Simulation summary

DFT (LDA) predicts that a (11-20) slab of KTe (P6<sub>3</sub>/mmc, hexagonal) (thickness t = 8.3 Å) has a computed minimum direct band gap of 0.586 eV.
DFT-HSE06 predicts that a (0 0 1) slab of PbF<sub>3</sub> (Fm-3m, cubic) (thickness t = 18.0 Å) has a computed minimum direct band gap of 4.053 eV.
DFT-HSE06 gives a (1 0 0) slab of ZnSe (Pmmn, orthorhombic) (thickness t = 8.0 Å) a computed minimum direct band gap of 2.882 eV. Experimentally, bulk ZnSe (zincblende, F-43m) has a band gap of 2.71 eV (300 K).
sX-LDA predicts that a (110) film of AgBSe2 (about 8 Å thick (on the ordered crystal's own axes), with S for the outermost Se) has a computed minimum direct band gap of 2.548 eV.
HISS gives a (0 0 1) slab of BaTeS<sub>3</sub> (Pnma, orthorhombic) (thickness t = 5.5 Å) a computed minimum direct band gap of 3.529 eV.
HSE06+D3 gives ordered In<sub>0.25</sub>Ga<sub>0.75</sub>Se<sub>0.75</sub>S<sub>0.25</sub> (Pm, monoclinic) a computed minimum direct band gap of 1.786 eV and a hole effective mass (harmonic mean over directions) of 0.380 m_0.
DFT-HSE06 predicts that the (010) surface of YS2 (C2/m) (6.4 Å film) has a computed minimum direct band gap of 2.626 eV.
DFT-HSE06 gives a (0 0 1) slab of Gd2S3-type Y<sub>2</sub>O<sub>3</sub> (thickness t = 12.8 Å) a computed minimum direct band gap of 3.942 eV. Experiment gives bulk Y2O3 (cubic, Ia-3) a band gap of 5.6 eV.
HLE16 predicts that a (100)-cut slab of Rb<sub>2</sub>NiSb<sub>2</sub> (~7 Å thick, indexed on the ordered crystal's axes, outermost Sb replaced by As) has a computed minimum direct band gap of 1.041 eV.
HISS predicts that a (1 1 0) slab of Tl<sub>2</sub>Cu<sub>2</sub>GeTe<sub>4</sub> (Fmm2, orthorhombic) (thickness t = 12.4 Å) has a computed minimum direct band gap of 1.466 eV.
DFT-HSE06 predicts that diamond cubic Si (Fd-3m) has a computed minimum direct band gap of 3.308 eV. When it is measured, the smallest direct gap is 3.43 eV (0 K, at zone centre).
DFT-HSE06 gives 4H-SiC (P6<sub>3</sub>mc, hexagonal) a computed minimum direct band gap of 4.437 eV. When SiC (cubic, F-43m) is measured, the smallest direct gap is 6.0 eV (300 K).
HISS gives a (0 0 1) slab of pyroxene-type BiGaO<sub>3</sub> (thickness t = 19.8 Å) a computed minimum direct band gap of 3.599 eV.
r²SCAN+D3(BJ) gives the (100) surface of ScZrTaO6 (P42nm) (9.6 Å film) a computed minimum direct band gap of 4.077 eV.
DFT-r2SCAN predicts that CaLa<sub>2</sub>ZrO<sub>6</sub> (P2<sub>1</sub>/c, monoclinic) has a computed minimum direct band gap of 4.833 eV.
DFT-HSE06 gives Cd3Zn2S3Se2 (Imm2) a computed minimum direct band gap of 1.927 eV.
DFT-HSE06 predicts that ordered In<sub>1.5</sub>Al<sub>0.5</sub>O<sub>3</sub> (P-6m2, hexagonal) has a computed minimum direct band gap of 3.243 eV.
DFT-r2SCAN gives a (010)-cut slab of Ge<sub>9</sub>C (slab thickness of about 8 Å) a computed minimum direct band gap of 0.282 eV.
DFT-r2SCAN gives the (100) surface of CsSrCl3 (P4/mbm) (3.9 Å film) a computed minimum direct band gap of 4.965 eV.
HISS predicts that a (1 0 0) slab of ordered Mg<sub>0.75</sub>Zn<sub>0.25</sub>O (Imm2, orthorhombic) (thickness t = 5.2 Å) has a computed minimum direct band gap of 4.558 eV.
sX-LDA gives the (11-20) surface of In2Al2P3As (P3m1) (8.1 Å film) a computed minimum direct band gap of 2.192 eV.
HSE06+D3 gives a sheet of ScBi2SbTe6 (Pm) (2 layers) a computed minimum direct band gap of 1.228 eV.
HISS+SOC gives a (0 1 0) slab of K<sub>3</sub>LaF<sub>6</sub> (C2/m, monoclinic) (thickness t = 10.0 Å) a computed minimum direct band gap of 7.997 eV.
MS1 predicts that the (100) surface of MgPb2S3 (Immm) (7.9 Å film) has a computed minimum direct band gap of 2.158 eV.